Simulation summary

a-Al2O3-SiO2-CaO (23.3 mol% SiO2 and 21.7 mol% CaO, balance Al2O3) was studied in r2SCAN+rVV10 (remark: a learned potential made the glass), where its 300 K min. thermal conductivity (Cahill-Pohl) equals 1.2 W/mK, its high-temperature limit of the Cahill-Pohl minimum thermal conductivity equals 1.5 W/mK, its longitudinal speed of sound equals 6.75 km/s and its transverse sound velocity equals 3.79 km/s. Within r2SCAN+rVV10, a-Zn0.69Ga0.22In0.09O1.155 (remark: a learned potential made the glass) is found to have a density of 5.53 g/cm^3. amorphous Ge26Te74 was studied in r2SCAN with HSE06's shift (remark: a learned potential made the glass; this method failed a lab check: Tauc gap, between like materials), where its computed Tauc gap equals 0.604 eV. Co86B14 metallic glass was studied in r2SCAN meta-GGA (remark: a learned potential made the glass), where its density equals 8.56 g/cm^3. Within r2SCAN+rVV10, a-Te66Ge23Se11 (remark: a learned potential made the glass; this method failed its lab check; its conductivities tend to be low) is found to have a kAF (T = 100 K) of 0.119 W/mK, a kAF (T = 150 K) of 0.123 W/mK, a kAF (T = 200 K) of 0.125 W/mK, a kAF (T = 250 K) of 0.125 W/mK, a kAF (T = 400 K) of 0.126 W/mK and a kAF (T = 500 K) of 0.126 W/mK. Within r2SCAN+rVV10, a-Se54Si46 (remark: a learned potential made the glass) is found to have a density of 3.22 g/cm^3. Within r2SCAN+rVV10, amorphous Ti61Pb39 oxide (remark: a learned potential made the glass; this method failed its lab check; its conductivities tend to be low) is found to have a thermal conductivity at 300 K from Allen-Feldman theory of 0.696 W/mK and an α(300 K) of 0.310 mm²/s. a-Ga2O3-In2O3-SnO2-ZnO (30.3 mol% In2O3, 18.5 mol% SnO2 and 13.4 mol% ZnO, balance Ga2O3) was studied in r2SCAN+rVV10 (remark: a learned potential made the glass), where its harmonic heat capacity at 500 K equals 0.489 J/(g K) and its harmonic heat capacity at 600 K equals 0.504 J/(g K).